PdNiGe2 (P21/m), (010) surface, 5.3 Å film; r2SCAN; DOS within ~0.2 eV of EF 0.398 states/eV per atom
V3C (Pnma), (010) surface, 13.1 Å film; r2SCAN+rVV10; DOS within ~0.2 eV of EF 0.837 states/eV per atom
In₂AsSb(100) surface (No. 12), slab thickness = 13.5 Å; r2SCAN+SOC; DOS within ~0.2 eV of EF 0.472 states/eV per atom
tantalum tungsten molybdenum selenide TaWMoSe₆ (No. 8); optB88-vdW; DOS within ~0.2 eV of EF 0.382 states/eV per atom
manganese chromium tungsten oxide MnCr₂WO₈ (No. 65), (100)-oriented surface, slab thickness = 9.5 Å; HSE06 (remark: not the ground state); DOS within ~0.2 eV of EF 0.108 states/eV per atom; DOS spin polarization near EF 100 %; largest atomic spin magnetic moment 3.849 μB
Cu-Al compound Cu₂Al (No. 164); LDA; DOS within ~0.2 eV of EF 0.219 states/eV per atom
RbSmSe2 (R-3m); r2SCAN+SOC; DOS within ~0.2 eV of EF 1.054 states/eV per atom; largest atomic spin magnetic moment 5.044 μB
Mg-Ag-Bi compound MgAgBi, slab cut parallel to the (110) plane, approx. thickness 12 Å, Au instead of the outermost Ag; optB88-vdW; DOS within ~0.2 eV of EF 0.256 states/eV per atom
Sc-Ir-Zn compound Sc₃Ir₂Zn (No. 123); r2SCAN+SOC (remark: doubtful); DOS within ~0.2 eV of EF 0.279 states/eV per atom
Mn-Ni compound MnNi₅, slab cut parallel to the (101̄0) plane, ~7 Å thick ({11-20} of the parent hexagonal lattice), outermost Ni replaced by Co; HISS; DOS within ~0.2 eV of EF 0.249 states/eV per atom; DOS spin polarization near EF -17.25 %; largest atomic spin magnetic moment 3.964 μB
La-Ag-Ga compound La₂AgGa₂ (No. 127); PBEsol; DOS within ~0.2 eV of EF 0.932 states/eV per atom
Ca-Zn compound Ca₂Zn₃ (No. 127), (100)-oriented surface, slab thickness = 14.1 Å; OFR2 (remark: doubtful); DOS within ~0.2 eV of EF 0.630 states/eV per atom